Calculated properties

[revPBE] ordered Ta0.5Nb0.5P (Pmm2), Pmm2-ordered, unlike-pair fraction 12% (remark: doubtful: it includes the strain energy of another functional's geometry): total energy minus that of the Pmm2 configuration in which 25% of pairs are unlike = 0.509 meV per atom